Relaxed structures from a DFT study of Co on Hf's site in HfZrO4 (P-1)

They can include metastable forms and reference structures, such as a clean host or a free molecule. Learned potentials proposed many of the starting structures, and made any amorphous part.

A periodic cell (CoHf11O48Zr12, charge -1), relaxed in r2SCAN with forces of up to 0.17 eV/Å left:
72
Lattice="-6.0065 5.1987 -5.2178 -6.0416 -5.2094 -5.2139 -3.3502 0.0228 10.493" pbc="T T T"
O -8.557 -0.861 -7.044
Zr -10.286 0.28 -6.752
Hf -7.344 -2.386 -6.304
Hf -7.339 2.813 -6.292
O -9.049 1.74 -5.991
O -10.938 -1.263 -5.326
O -6.204 -3.857 -5.051
O -6.247 1.235 -5.103
O -11.345 1.304 -5.012
O -8.121 -1.715 -4.451
O -8.071 3.487 -4.408
Hf -9.832 -2.813 -4.13
Hf -9.755 2.378 -4.083
Zr -6.845 -0.315 -3.674
Zr -12.046 -0.209 -3.663
O -8.598 0.871 -3.378
O -5.337 -1.495 -2.737
O -10.465 -1.358 -2.706
O -5.324 3.803 -2.722
O -5.82 1.313 -2.471
O -10.927 1.354 -2.428
O -6.016 -4.043 -2.257
O -7.637 -0.925 -1.782
O -2.501 -0.886 -1.793
O -7.683 4.262 -1.793
O -12.765 -0.854 -1.736
Zr -9.343 0.218 -1.481
Zr -4.237 0.187 -1.51
Zr -14.505 0.248 -1.429
Hf -6.453 -2.433 -1.068
Hf -6.452 2.825 -1.076
O -3.028 1.725 -0.808
O -8.219 -3.468 -0.734
O -8.151 1.713 -0.743
O -10.054 -1.263 -0.075
O -4.899 -1.276 -0.097
O -5.351 1.286 0.134
O -10.486 1.304 0.164
O -7.24 -1.72 0.831
O -7.209 3.491 0.829
O -12.376 -1.731 0.852
Hf -8.964 -2.794 1.142
Hf -8.922 2.395 1.139
Zr -6.021 -0.229 1.534
Zr -0.838 -0.16 1.545
Zr -11.263 -0.147 1.554
O -7.738 0.9 1.838
O -2.616 0.907 1.814
O -12.992 0.994 1.787
O -7.759 -4.281 1.874
O -4.438 -1.351 2.516
O -9.601 -1.327 2.542
O -9.547 3.865 2.547
O -10.087 -3.84 2.799
O -10.06 1.377 2.776
O -4.929 1.368 2.754
O -6.737 -0.867 3.448
Zr -8.471 0.227 3.738
Zr -3.338 0.238 3.725
Hf -5.553 -2.364 4.174
Hf -5.561 2.829 4.171
O -7.293 -3.418 4.473
O -7.287 1.759 4.454
O -4.007 -1.265 5.146
O -9.042 -1.302 5.151
O -9.117 3.952 5.161
O -4.495 1.294 5.389
O -6.339 -1.728 6.047
Co -7.947 -2.696 6.062
Hf -8.044 2.387 6.36
Zr -5.159 -0.234 6.781
O -6.878 0.879 7.063

A periodic cell (CoHf11O48Zr12, charge -1, atomic moments summing to 2 μB), relaxed in r2SCAN with forces of up to 0.23 eV/Å left:
72
Lattice="-6.0065 5.1987 -5.2178 -6.0416 -5.2094 -5.2139 -3.3502 0.0228 10.493" pbc="T T T"
O -8.546 -0.888 -7.025
Zr -10.268 0.267 -6.751
Hf -7.351 -2.375 -6.293
Hf -7.339 2.818 -6.282
O -9.042 1.737 -5.989
O -10.939 -1.273 -5.326
O -6.167 -3.847 -5.056
O -6.25 1.282 -5.092
O -11.348 1.299 -5.023
O -8.134 -1.725 -4.428
O -8.078 3.498 -4.406
Hf -9.835 -2.819 -4.129
Hf -9.763 2.381 -4.093
Zr -6.865 -0.291 -3.683
Zr -12.044 -0.211 -3.673
O -8.606 0.878 -3.378
O -10.471 -1.357 -2.708
O -5.348 -1.424 -2.708
O -5.326 3.812 -2.719
O -5.817 1.328 -2.47
O -10.929 1.354 -2.437
O -5.982 -4.007 -2.296
O -7.65 -0.919 -1.78
O -2.506 -0.89 -1.807
O -7.671 4.273 -1.79
O -12.766 -0.855 -1.742
Zr -9.347 0.212 -1.48
Zr -4.251 0.182 -1.509
Zr -14.501 0.24 -1.444
Hf -6.448 -2.42 -1.076
Hf -6.453 2.82 -1.072
O -8.161 1.722 -0.752
O -3.026 1.711 -0.796
O -8.213 -3.464 -0.747
O -10.046 -1.274 -0.084
O -4.894 -1.279 -0.085
O -5.362 1.278 0.136
O -10.487 1.298 0.161
O -7.232 -1.726 0.835
O -7.21 3.485 0.833
O -12.362 -1.746 0.853
Hf -8.956 -2.797 1.132
Hf -8.921 2.391 1.134
Zr -6.03 -0.228 1.54
Zr -11.239 -0.172 1.565
Zr -0.838 -0.156 1.551
O -12.945 0.892 1.837
O -7.747 0.892 1.832
O -2.613 0.902 1.822
O -7.768 -4.299 1.855
O -4.437 -1.351 2.523
O -9.589 -1.34 2.531
O -9.548 3.869 2.548
O -10.09 -3.847 2.803
O -10.061 1.379 2.781
O -4.926 1.364 2.757
O -6.739 -0.862 3.462
Zr -8.485 0.236 3.747
Zr -3.333 0.241 3.732
Hf -5.54 -2.367 4.161
Hf -5.563 2.828 4.171
O -7.272 -3.43 4.434
O -7.29 1.761 4.451
O -9.148 -1.221 5.128
O -4.016 -1.263 5.153
O -9.116 3.97 5.164
O -4.49 1.29 5.387
O -6.349 -1.751 6.045
Co -7.939 -2.732 6.065
Hf -8.04 2.396 6.362
Zr -5.157 -0.219 6.786
O -6.878 0.875 7.058

A periodic cell (CoHf11O48Zr12, charge -1, atomic moments summing to 3.9 μB), relaxed in r2SCAN with forces of up to 0.11 eV/Å left:
72
Lattice="-6.0065 5.1987 -5.2178 -6.0416 -5.2094 -5.2139 -3.3502 0.0228 10.493" pbc="T T T"
O -8.543 -0.884 -7.025
Zr -10.269 0.238 -6.72
Hf -7.34 -2.393 -6.284
Hf -7.336 2.818 -6.29
O -9.051 1.738 -6.002
O -10.936 -1.28 -5.317
O -6.266 -3.905 -5.103
O -6.25 1.294 -5.091
O -11.364 1.286 -5.048
O -8.137 -1.734 -4.412
O -8.079 3.483 -4.402
Hf -9.836 -2.824 -4.124
Hf -9.78 2.385 -4.096
Zr -6.869 -0.281 -3.697
Zr -12.049 -0.219 -3.664
O -8.619 0.874 -3.396
O -10.468 -1.359 -2.702
O -5.328 -1.383 -2.701
O -5.314 3.835 -2.717
O -5.82 1.349 -2.48
O -5.908 -3.931 -2.385
O -10.938 1.355 -2.447
O -12.775 -0.876 -1.754
O -7.643 -0.904 -1.779
O -2.501 -0.878 -1.793
O -7.641 4.309 -1.778
Zr -9.351 0.222 -1.493
Zr -4.248 0.199 -1.515
Zr -14.504 0.255 -1.442
Hf -6.445 -2.402 -1.082
Hf -6.455 2.821 -1.075
O -8.195 -3.465 -0.765
O -8.171 1.739 -0.767
O -3.043 1.73 -0.793
O -10.04 -1.271 -0.084
O -4.89 -1.281 -0.085
O -5.372 1.275 0.132
O -10.491 1.29 0.166
O -12.364 -1.719 0.843
O -7.226 -1.729 0.826
O -7.21 3.479 0.829
Hf -8.944 -2.806 1.122
Hf -8.926 2.395 1.133
Zr -6.029 -0.227 1.544
Zr -0.851 -0.165 1.527
Zr -11.182 -0.205 1.564
O -7.762 -4.301 1.845
O -12.935 0.905 1.845
O -7.753 0.89 1.827
O -2.623 0.888 1.815
O -4.44 -1.352 2.523
O -9.582 -1.34 2.521
O -9.554 3.857 2.543
O -10.077 -3.832 2.778
O -10.068 1.372 2.781
O -4.933 1.363 2.753
O -6.753 -0.873 3.458
Zr -3.341 0.232 3.728
Zr -8.487 0.234 3.757
Hf -5.583 -2.377 4.181
Hf -5.563 2.828 4.164
O -7.271 -3.47 4.46
O -7.28 1.75 4.464
O -4.016 -1.268 5.148
O -9.18 -1.211 5.122
O -9.109 3.955 5.163
O -4.477 1.291 5.374
O -6.358 -1.709 6.057
Co -7.906 -2.84 6.3
Hf -8.04 2.404 6.366
Zr -5.149 -0.217 6.786
O -6.861 0.906 7.07

A periodic cell (CoHf11O48Zr12, charge +1, atomic moments summing to 1.9 μB), relaxed in r2SCAN with forces of up to 0.27 eV/Å left:
72
Lattice="-6.0065 5.1987 -5.2178 -6.0416 -5.2094 -5.2139 -3.3502 0.0228 10.493" pbc="T T T"
O -8.574 -0.848 -7.097
Zr -10.334 0.208 -6.651
Hf -7.374 -2.378 -6.306
Hf -7.357 2.797 -6.294
O -9.066 1.706 -6.02
O -10.942 -1.285 -5.299
O -6.231 1.231 -5.11
O -6.165 -3.841 -5.024
O -11.353 1.28 -4.993
O -8.134 -1.693 -4.477
O -8.09 3.48 -4.427
Hf -9.829 -2.825 -4.107
Hf -9.765 2.375 -4.094
Zr -6.853 -0.304 -3.689
Zr -12.053 -0.222 -3.636
O -8.598 0.869 -3.386
O -5.329 -1.564 -2.809
O -10.462 -1.362 -2.683
O -5.309 3.807 -2.703
O -5.811 1.299 -2.475
O -10.915 1.352 -2.428
O -6.001 -4.09 -2.228
O -7.608 -0.931 -1.796
O -2.518 -0.913 -1.828
O -7.692 4.236 -1.802
O -12.769 -0.846 -1.718
Zr -9.326 0.212 -1.498
Zr -4.223 0.197 -1.506
Zr -14.523 0.213 -1.429
Hf -6.45 -2.448 -1.074
Hf -6.466 2.797 -1.066
O -3.011 1.704 -0.787
O -8.198 -3.494 -0.719
O -8.168 1.708 -0.732
O -10.023 -1.26 -0.053
O -4.901 -1.287 -0.129
O -5.343 1.287 0.138
O -10.532 1.306 0.173
O -7.228 -1.726 0.823
O -12.395 -1.644 0.843
O -7.219 3.493 0.831
Hf -8.923 -2.816 1.141
Hf -8.928 2.404 1.143
Zr -11.11 -0.222 1.546
Zr -6.023 -0.225 1.518
Zr -0.86 -0.19 1.561
O -13.169 1.228 1.742
O -7.749 0.902 1.842
O -2.595 0.918 1.834
O -7.746 -4.277 1.913
O -9.595 -1.336 2.539
O -4.436 -1.348 2.5
O -9.545 3.872 2.555
O -10.094 -3.852 2.814
O -10.077 1.367 2.766
O -4.921 1.366 2.76
O -6.732 -0.864 3.438
Zr -3.338 0.239 3.727
Zr -8.436 0.251 3.743
Hf -5.519 -2.353 4.129
Hf -5.547 2.834 4.178
O -7.32 -3.364 4.454
O -7.264 1.767 4.471
O -9.032 -1.321 5.145
O -4.041 -1.26 5.157
O -9.137 3.95 5.171
O -4.483 1.313 5.397
O -6.392 -1.682 5.988
Co -7.915 -2.69 6.059
Hf -8.041 2.401 6.364
Zr -5.145 -0.188 6.799
O -6.851 0.916 7.075

A periodic cell (CoHf11O48Zr12, charge +1, atomic moments summing to 3.8 μB), relaxed in r2SCAN with forces of up to 0.19 eV/Å left:
72
Lattice="-6.0065 5.1987 -5.2178 -6.0416 -5.2094 -5.2139 -3.3502 0.0228 10.493" pbc="T T T"
O -8.567 -0.859 -7.068
Zr -10.329 0.236 -6.692
Hf -7.383 -2.343 -6.299
Hf -7.352 2.8 -6.285
O -9.065 1.722 -6.028
O -10.943 -1.282 -5.317
O -6.242 1.259 -5.103
O -6.072 -3.848 -5.026
O -11.356 1.285 -5.021
O -8.129 -1.712 -4.451
O -8.085 3.489 -4.42
Hf -9.825 -2.823 -4.121
Hf -9.763 2.38 -4.109
Zr -6.862 -0.286 -3.674
Zr -12.047 -0.223 -3.675
O -8.603 0.875 -3.389
O -10.47 -1.362 -2.698
O -5.356 -1.404 -2.673
O -5.322 3.821 -2.709
O -5.807 1.331 -2.473
O -10.924 1.356 -2.459
O -5.977 -4.009 -2.288
O -7.653 -0.922 -1.778
O -2.518 -0.916 -1.847
O -7.68 4.266 -1.781
O -12.751 -0.836 -1.73
Zr -14.5 0.179 -1.467
Zr -9.338 0.208 -1.501
Zr -4.253 0.173 -1.506
Hf -6.444 -2.416 -1.063
Hf -6.465 2.801 -1.065
O -3.002 1.697 -0.792
O -8.212 -3.452 -0.744
O -8.192 1.729 -0.746
O -4.887 -1.277 -0.073
O -10.038 -1.245 -0.056
O -5.355 1.283 0.137
O -10.547 1.323 0.162
O -7.216 3.473 0.842
O -12.384 -1.682 0.851
O -7.211 -1.73 0.856
Hf -8.919 -2.791 1.13
Hf -8.922 2.387 1.139
Zr -6.014 -0.211 1.542
Zr -11.153 -0.205 1.552
Zr -0.861 -0.184 1.579
O -7.788 -4.33 1.841
O -7.756 0.878 1.839
O -2.6 0.909 1.834
O -13.041 0.996 1.755
O -4.421 -1.353 2.528
O -9.594 -1.342 2.542
O -9.538 3.863 2.558
O -10.098 -3.86 2.823
O -10.074 1.369 2.769
O -4.92 1.359 2.764
O -6.714 -0.845 3.497
Zr -3.329 0.254 3.743
Zr -8.46 0.245 3.76
Hf -5.494 -2.369 4.09
Hf -5.548 2.83 4.175
O -7.281 -3.392 4.32
O -7.286 1.786 4.451
O -9.096 -1.273 5.155
O -4.095 -1.245 5.193
O -9.136 3.966 5.17
O -4.485 1.328 5.401
Co -7.865 -2.834 6.044
O -6.475 -1.797 6.062
Hf -8.045 2.405 6.362
Zr -5.107 -0.138 6.831
O -6.866 0.872 7.038

A periodic cell (CoHf11O48Zr12, charge +3), relaxed in r2SCAN with forces of up to 0.90 eV/Å left:
72
Lattice="-6.0065 5.1987 -5.2178 -6.0416 -5.2094 -5.2139 -3.3502 0.0228 10.493" pbc="T T T"
O -8.548 -0.899 -7.104
Zr -10.256 0.164 -6.67
Hf -7.349 -2.29 -6.311
Hf -7.319 2.814 -6.329
O -9.032 1.693 -6.056
O -10.924 -1.307 -5.308
O -6.173 -3.914 -5.053
O -11.379 1.263 -5.109
O -6.232 1.407 -5.103
O -8.144 3.531 -4.499
O -8.154 -1.688 -4.448
Hf -9.816 2.406 -4.186
Hf -9.806 -2.814 -4.093
Zr -6.955 -0.143 -3.81
O -4.383 -1.856 -3.749
Zr -12.029 -0.24 -3.687
O -8.63 0.924 -3.437
O -5.257 -1.304 -2.793
O -10.443 -1.358 -2.705
O -5.345 3.838 -2.698
O -5.742 -3.836 -2.53
O -10.912 1.344 -2.514
O -5.759 1.33 -2.477
O -2.544 -0.963 -1.939
O -7.525 -0.878 -1.856
O -7.681 4.264 -1.798
O -12.715 -0.855 -1.747
Zr -14.414 0.194 -1.456
Zr -9.3 0.204 -1.523
Zr -4.173 0.28 -1.47
Hf -6.477 -2.42 -1.059
Hf -6.449 2.79 -1.064
O -8.181 1.741 -0.773
O -8.123 -3.528 -0.743
O -2.936 1.676 -0.746
O -4.893 -1.271 -0.166
O -9.95 -1.275 -0.108
O -10.505 1.274 0.107
O -5.332 1.299 0.15
O -12.305 -1.714 0.836
O -7.18 -1.715 0.799
O -7.26 3.534 0.798
Hf -8.859 -2.788 1.121
Hf -8.927 2.394 1.116
Zr -11.026 -0.26 1.494
Zr -6.014 -0.192 1.535
Zr -0.945 -0.275 1.563
O -12.954 0.713 1.788
O -7.739 0.9 1.81
O -7.676 -4.229 1.938
O -2.583 0.926 1.892
O -4.424 -1.353 2.497
O -9.54 -1.35 2.487
O -9.483 3.899 2.563
O -10.07 1.38 2.728
O -10.034 -3.84 2.819
O -4.914 1.34 2.774
O -6.752 -0.919 3.499
Zr -3.362 0.223 3.743
Zr -8.44 0.28 3.745
Hf -5.538 -2.457 4.03
Hf -5.52 2.82 4.166
O -7.247 1.777 4.46
O -7.228 -3.429 4.697
O -9.329 -1.047 5.035
O -9.112 3.999 5.178
O -4.334 -1.302 5.254
O -4.394 1.328 5.385
Co -8.08 -3.422 6.349
Hf -8.004 2.436 6.357
Zr -5.015 -0.029 6.891
O -6.82 0.887 7.04

A periodic cell (CoHf11O48Zr12, charge +3, atomic moments summing to 3.7 μB), relaxed in r2SCAN with forces of up to 0.18 eV/Å left:
72
Lattice="-6.0065 5.1987 -5.2178 -6.0416 -5.2094 -5.2139 -3.3502 0.0228 10.493" pbc="T T T"
O -8.529 -0.902 -7.066
Zr -10.239 0.167 -6.697
Hf -7.32 -2.321 -6.283
Hf -7.328 2.802 -6.33
O -9.043 1.706 -6.053
O -10.923 -1.295 -5.316
O -6.291 -3.953 -5.131
O -11.382 1.256 -5.127
O -6.235 1.368 -5.107
O -8.137 3.494 -4.477
O -8.13 -1.697 -4.425
Hf -9.819 2.393 -4.186
Hf -9.809 -2.801 -4.09
Zr -6.942 -0.154 -3.789
Zr -12.039 -0.242 -3.69
O -8.633 0.894 -3.451
O -5.108 -1.267 -2.817
O -10.447 -1.354 -2.702
O -5.332 3.876 -2.718
O -5.764 -3.821 -2.582
O -10.912 1.333 -2.518
O -5.773 1.357 -2.475
O -7.491 -0.88 -1.857
O -2.508 -0.902 -1.863
O -12.74 -0.869 -1.763
O -7.684 4.27 -1.808
Zr -14.471 0.163 -1.486
Zr -9.3 0.196 -1.522
Zr -4.18 0.321 -1.444
Hf -6.46 2.811 -1.068
Hf -6.49 -2.438 -1.044
O -8.184 1.738 -0.781
O -8.133 -3.538 -0.743
O -2.96 1.726 -0.745
O -4.898 -1.276 -0.177
O -9.95 -1.282 -0.102
O -10.511 1.264 0.102
O -5.344 1.307 0.16
O -12.326 -1.677 0.83
O -7.187 -1.722 0.798
O -7.275 3.538 0.788
Hf -8.879 -2.798 1.122
Hf -8.936 2.383 1.112
Zr -11.026 -0.26 1.523
Zr -0.961 -0.271 1.533
Zr -6.022 -0.19 1.535
O -12.807 0.899 1.843
O -7.741 0.898 1.817
O -7.68 -4.229 1.934
O -2.614 0.912 1.876
O -9.531 -1.355 2.511
O -4.439 -1.364 2.491
O -9.504 3.888 2.538
O -10.056 1.376 2.738
O -10.049 -3.84 2.775
O -4.927 1.343 2.781
O -6.756 -0.93 3.495
Zr -3.379 0.214 3.733
Zr -8.437 0.262 3.756
Hf -5.552 -2.475 4.026
Hf -5.533 2.828 4.17
O -7.24 1.759 4.479
O -7.282 -3.446 4.665
O -9.239 -1.12 5.096
O -4.359 -1.312 5.24
O -9.111 3.957 5.165
O -4.405 1.317 5.38
Co -8.124 -3.507 6.289
Hf -8.014 2.449 6.353
O -7.532 -1.737 6.848
Zr -5.06 -0.038 6.881
O -6.821 0.929 7.073

A periodic cell (CoHf11O48Zr12, charge -3, atomic moments summing to 2 μB), relaxed in r2SCAN with forces of up to 0.26 eV/Å left:
72
Lattice="-6.0065 5.1987 -5.2178 -6.0416 -5.2094 -5.2139 -3.3502 0.0228 10.493" pbc="T T T"
O -8.521 -0.871 -6.986
Zr -10.25 0.277 -6.763
Hf -7.327 -2.398 -6.278
Hf -7.327 2.836 -6.266
O -9.044 1.765 -5.987
O -10.94 -1.254 -5.313
O -6.404 -3.968 -5.179
O -6.254 1.293 -5.075
O -11.35 1.311 -5.024
O -8.127 -1.745 -4.387
O -8.058 3.483 -4.371
Hf -9.831 -2.818 -4.132
Hf -9.769 2.39 -4.074
Zr -6.855 -0.295 -3.665
Zr -12.052 -0.205 -3.668
O -8.597 0.874 -3.386
O -10.466 -1.363 -2.705
O -5.302 3.839 -2.707
O -5.391 -1.291 -2.563
O -10.906 1.349 -2.456
O -5.828 1.376 -2.469
O -5.977 -3.966 -2.305
O -7.701 -0.924 -1.762
O -2.48 -0.847 -1.755
O -7.644 4.304 -1.764
O -12.764 -0.873 -1.75
Zr -9.363 0.222 -1.482
Zr -4.255 0.185 -1.504
Zr -14.518 0.263 -1.453
Hf -6.442 -2.395 -1.059
Hf -6.449 2.836 -1.066
O -8.227 -3.428 -0.783
O -8.162 1.733 -0.764
O -3.08 1.784 -0.821
O -10.048 -1.275 -0.081
O -4.87 -1.272 -0.025
O -5.375 1.27 0.138
O -10.49 1.292 0.165
O -12.336 -1.776 0.872
O -7.218 -1.746 0.863
O -7.173 3.432 0.859
Hf -8.961 -2.812 1.122
Hf -8.929 2.401 1.131
Zr -0.818 -0.13 1.53
Zr -11.219 -0.188 1.59
Zr -6.027 -0.22 1.565
O -7.826 -4.398 1.726
O -12.917 0.815 1.844
O -7.767 0.873 1.821
O -2.642 0.875 1.802
O -9.562 -1.338 2.536
O -4.445 -1.354 2.556
O -9.541 3.851 2.567
O -10.08 -3.807 2.742
O -10.062 1.382 2.797
O -4.941 1.367 2.75
O -6.727 -0.801 3.493
Zr -3.331 0.235 3.737
Zr -8.502 0.231 3.771
O -7.266 -3.44 4.124
Hf -5.612 -2.363 4.216
Hf -5.569 2.827 4.171
O -7.301 1.771 4.453
O -9.19 -1.195 5.132
O -3.908 -1.254 5.153
O -9.082 3.941 5.184
O -4.497 1.282 5.354
Co -7.896 -2.91 5.985
O -6.229 -1.733 6.076
Hf -8.038 2.403 6.378
Zr -5.149 -0.243 6.771
O -6.893 0.863 7.058

A periodic cell (CoHf11O48Zr12, charge -2, atomic moments summing to 3 μB), relaxed in r2SCAN with forces of up to 0.22 eV/Å left:
72
Lattice="-6.0065 5.1987 -5.2178 -6.0416 -5.2094 -5.2139 -3.3502 0.0228 10.493" pbc="T T T"
O -8.531 -0.884 -7
Zr -10.249 0.263 -6.76
Hf -7.333 -2.402 -6.285
Hf -7.329 2.827 -6.287
O -9.042 1.751 -5.989
O -10.935 -1.27 -5.322
O -6.342 -3.942 -5.149
O -11.36 1.297 -5.051
O -6.251 1.287 -5.086
O -8.132 -1.742 -4.402
O -8.07 3.483 -4.393
Hf -9.836 -2.822 -4.129
Hf -9.778 2.388 -4.09
Zr -6.873 -0.282 -3.685
Zr -12.045 -0.215 -3.672
O -8.615 0.877 -3.391
O -10.466 -1.362 -2.708
O -5.351 -1.346 -2.654
O -5.309 3.835 -2.72
O -10.934 1.349 -2.45
O -5.824 1.358 -2.478
O -5.93 -3.926 -2.387
O -12.771 -0.882 -1.76
O -7.667 -0.915 -1.775
O -2.492 -0.864 -1.774
O -7.638 4.31 -1.775
Zr -9.358 0.222 -1.486
Zr -4.25 0.196 -1.514
Zr -14.5 0.268 -1.442
Hf -6.446 -2.401 -1.077
Hf -6.448 2.831 -1.077
O -8.202 -3.461 -0.77
O -8.159 1.731 -0.766
O -3.061 1.755 -0.809
O -10.043 -1.278 -0.09
O -4.885 -1.279 -0.068
O -5.373 1.273 0.132
O -10.477 1.287 0.165
O -7.228 -1.731 0.831
O -7.197 3.468 0.833
O -12.35 -1.752 0.851
Hf -8.959 -2.803 1.121
Hf -8.922 2.395 1.131
Zr -0.837 -0.156 1.52
Zr -11.218 -0.185 1.581
Zr -6.027 -0.229 1.55
O -7.772 -4.319 1.816
O -7.75 0.887 1.829
O -2.633 0.88 1.802
O -12.9 0.873 1.859
O -4.444 -1.356 2.532
O -9.571 -1.336 2.531
O -9.551 3.855 2.544
O -10.068 -3.815 2.758
O -10.056 1.378 2.789
O -4.936 1.362 2.751
O -6.754 -0.867 3.461
Zr -3.337 0.228 3.726
Zr -8.495 0.225 3.758
Hf -5.601 -2.38 4.207
Hf -5.566 2.825 4.164
O -7.27 -3.482 4.42
O -7.284 1.747 4.461
O -3.964 -1.269 5.138
O -9.178 -1.217 5.137
O -9.092 3.944 5.165
O -4.483 1.281 5.364
O -6.285 -1.714 6.061
Co -8.01 -2.773 6.283
Hf -8.037 2.401 6.368
Zr -5.147 -0.236 6.774
O -6.873 0.888 7.067

A periodic cell (CoHf11O48Zr12, atomic moments summing to 1 μB), relaxed in r2SCAN:
72
Lattice="-6.0065 5.1987 -5.2178 -6.0416 -5.2094 -5.2139 -3.3502 0.0228 10.493" pbc="T T T"
O -8.569 -0.851 -7.073
Zr -10.311 0.268 -6.727
Hf -7.362 -2.37 -6.314
Hf -7.343 2.807 -6.298
O -9.056 1.734 -6.013
O -10.938 -1.264 -5.327
O -6.242 1.225 -5.114
O -6.148 -3.837 -5.037
O -11.346 1.3 -5.013
O -8.121 -1.703 -4.47
O -8.075 3.488 -4.421
Hf -9.827 -2.813 -4.129
Hf -9.752 2.378 -4.096
Zr -6.844 -0.31 -3.676
Zr -12.045 -0.213 -3.664
O -8.594 0.873 -3.384
O -5.329 -1.496 -2.739
O -10.463 -1.359 -2.705
O -5.322 3.811 -2.723
O -5.812 1.314 -2.478
O -10.92 1.352 -2.439
O -6.014 -4.043 -2.257
O -7.631 -0.925 -1.788
O -2.508 -0.9 -1.822
O -7.688 4.259 -1.798
O -12.764 -0.856 -1.742
Zr -9.332 0.217 -1.493
Zr -4.238 0.185 -1.513
Zr -14.5 0.23 -1.435
Hf -6.449 -2.432 -1.068
Hf -6.455 2.819 -1.077
O -3.014 1.715 -0.806
O -8.216 -3.464 -0.731
O -8.159 1.719 -0.744
O -4.896 -1.275 -0.1
O -10.054 -1.246 -0.066
O -5.347 1.29 0.132
O -10.502 1.319 0.162
O -12.382 -1.71 0.845
O -7.231 -1.717 0.835
O -7.214 3.496 0.823
Hf -8.944 -2.79 1.141
Hf -8.92 2.397 1.139
Zr -11.225 -0.165 1.533
Zr -6.014 -0.221 1.531
Zr -0.845 -0.166 1.551
O -13.043 1.037 1.735
O -7.74 0.9 1.84
O -2.607 0.916 1.819
O -7.755 -4.277 1.884
O -4.429 -1.351 2.51
O -9.607 -1.325 2.539
O -9.548 3.871 2.544
O -10.093 -3.849 2.805
O -10.069 1.377 2.763
O -4.924 1.366 2.755
O -6.727 -0.863 3.458
Zr -8.459 0.231 3.735
Zr -3.335 0.246 3.725
Hf -5.523 -2.368 4.136
Hf -5.558 2.829 4.169
O -7.267 -3.431 4.465
O -7.285 1.765 4.452
O -9.022 -1.327 5.159
O -4.047 -1.254 5.16
O -9.126 3.956 5.157
O -4.489 1.31 5.395
O -6.406 -1.727 6.017
Co -7.902 -2.724 6.062
Hf -8.045 2.392 6.354
Zr -5.141 -0.19 6.796
O -6.868 0.887 7.056

A periodic cell (CoHf11O48Zr12, atomic moments summing to 2.9 μB), relaxed in r2SCAN with forces of up to 0.35 eV/Å left:
72
Lattice="-6.0065 5.1987 -5.2178 -6.0416 -5.2094 -5.2139 -3.3502 0.0228 10.493" pbc="T T T"
O -8.561 -0.88 -7.05
Zr -10.3 0.242 -6.708
Hf -7.364 -2.363 -6.295
Hf -7.347 2.808 -6.283
O -9.053 1.725 -6.003
O -10.943 -1.28 -5.316
O -6.247 1.286 -5.095
O -6.116 -3.846 -5.034
O -11.352 1.289 -5.016
O -8.144 -1.721 -4.44
O -8.085 3.495 -4.414
Hf -9.837 -2.825 -4.122
Hf -9.764 2.381 -4.097
Zr -6.859 -0.296 -3.697
Zr -12.048 -0.212 -3.659
O -8.606 0.872 -3.389
O -5.334 -1.46 -2.74
O -10.477 -1.358 -2.699
O -5.321 3.814 -2.71
O -5.813 1.323 -2.475
O -10.926 1.358 -2.442
O -5.982 -4.027 -2.276
O -7.634 -0.92 -1.786
O -2.513 -0.903 -1.822
O -7.676 4.269 -1.785
O -12.766 -0.833 -1.72
Zr -9.337 0.212 -1.494
Zr -4.249 0.18 -1.514
Zr -14.524 0.211 -1.45
Hf -6.445 -2.426 -1.08
Hf -6.458 2.81 -1.07
O -3.02 1.696 -0.786
O -8.208 -3.465 -0.739
O -8.176 1.729 -0.748
O -10.042 -1.259 -0.074
O -4.894 -1.285 -0.097
O -5.365 1.278 0.134
O -10.514 1.308 0.164
O -12.375 -1.708 0.848
O -7.226 -1.727 0.832
O -7.216 3.488 0.839
Hf -8.941 -2.793 1.134
Hf -8.923 2.392 1.14
Zr -6.028 -0.223 1.535
Zr -11.185 -0.197 1.555
Zr -0.848 -0.167 1.564
O -7.753 0.888 1.829
O -2.604 0.91 1.83
O -12.985 0.96 1.808
O -7.764 -4.284 1.88
O -9.598 -1.338 2.523
O -4.429 -1.345 2.517
O -9.543 3.872 2.554
O -10.103 -3.855 2.807
O -10.071 1.376 2.774
O -4.927 1.365 2.758
O -6.736 -0.866 3.466
Zr -3.333 0.25 3.73
Zr -8.476 0.244 3.753
Hf -5.504 -2.353 4.131
Hf -5.559 2.832 4.172
O -7.289 -3.39 4.433
O -7.285 1.771 4.454
O -9.159 -1.221 5.111
O -4.04 -1.251 5.167
O -9.127 3.966 5.17
O -4.488 1.308 5.393
O -6.385 -1.76 6.02
Co -7.837 -2.833 6.088
Hf -8.045 2.402 6.365
Zr -5.146 -0.188 6.805
O -6.868 0.885 7.052
